Computed values

The (101) surface of Ta4IrCo [P4/mcc] (7.8 Å film) was studied in hybrid DFT (HSE06), where its theoretical VBM–CBM gap equals 0.00 eV. Within HISS, a (100)-oriented surface of KCO2H [Cmcm] (slab thickness = 5.8 Å) is found to have a theoretical VBM–CBM gap of 7.52 eV. The (110) surface of VW3Cr4 [P4/mmm] (4.2 Å film) was studied in PBEsol+DMFT, where its theoretical VBM–CBM gap equals 0.00 eV. The (110) surface of Mo5Pt4 [I4/mmm] (17.7 Å film) was studied in r2SCAN+SOC, where its theoretical VBM–CBM gap equals 0.00 eV. Within SCAN, Al2Te5 [Cmc21] is found to have a theoretical VBM–CBM gap of 1.25 eV. A (100)-oriented surface of Nb3W3Mo2 [Immm] (slab thickness = 9.0 Å) was studied in HSE12, where its theoretical VBM–CBM gap equals 0.00 eV. Within hybrid DFT (HSE06), La4AuZn2Al [C2/m] is found to have a theoretical VBM–CBM gap of 0.00 eV. Within HISS+SOC, a (11-20)-oriented surface of BaNiF6 [R-3m] (slab thickness = 3.7 Å) is found to have a theoretical VBM–CBM gap of 5.13 eV. Within DFT (LDA), tetragonal AgTaO3 is found to have a theoretical VBM–CBM gap of 1.72 eV. A (001)-oriented surface of MgTi4N5 [Immm] (slab thickness = 14.9 Å) was studied in hybrid DFT (HSE06), where its theoretical VBM–CBM gap equals 0.00 eV. A (010)-oriented surface of Ag2HgGeSe3Te [Cm] (slab thickness = 12.6 Å) was studied in HSE12, where its theoretical VBM–CBM gap equals 1.66 eV. Mg2ZnCd2HgTe6 [Cm] was studied in GW (G0W0 from HSE06), where its theoretical VBM–CBM gap equals 2.12 eV.